formula; space group; case; theory; remark; result; lab value
β-diniobium nitride; -; -; PBEsol; -; density of states within about 0.4 eV of the Fermi level 0.430 states/eV per atom; -
lead titanate; R3m; -; PBEsol; -; static dielectric constant 218; PbTiO3 (perovskite, P4mm): static permittivity = 200 (approximate value)
(11-20)-oriented AlBAs2 surface; R3m; 9.1 Å thick; PET-OMAD-S (machine-learned potential); -; surface energy 0.6 J/m2; -
Y2CoAgSb2; R3m; Pt(Ag), site fraction 1/4; PBEsol; -; substitution energy -1.4 eV; -
HfSTe; P3m1; sheet, 4L; LDA; -; work function 5.0 eV; -
(11-20)-oriented InGaAs2 surface; P3m1; 4.1 Å thick; r2SCAN; -; surface energy 0.4 J/m2; -
Na3CaLuSe4; P-43m; -; PBE; -; "calculated widest gap near the Fermi level 2.196 eV; calculated gap between filled and empty levels 2.196 eV"; -
(10-10)-oriented hexagonal indium nitride surface; -; 9.1 Å thick; PBE; doubtful: it includes the strain energy of another functional's geometry; surface energy 1.3 J/m2; -
Sn4S6TeSe; Pm; -; r2SCAN; doubtful: the gap is so narrow that the bands may be inverted; mean electron effective mass 0.31 m_e; -
Cu2InAlO4; P-3m1; -; PBEsol; -; "shear modulus (Hill average) 49.17 GPa; Young's modulus (Hill average) 133.1 GPa; elastic constant C11 199.6 GPa; elastic constant C12 85.96 GPa; elastic constant C13 112.0 GPa"; -
coesite (silica); -; Ag(Si) (site 1 of 2), site fraction 1/8; rSCAN; doubtful: it includes the strain energy of another functional's geometry; substitution energy 12.7 eV; -
WMoS2Se2; Cm; sheet, 2L; r2SCAN+D3(BJ); doubtful; ionization energy 4.9 eV; -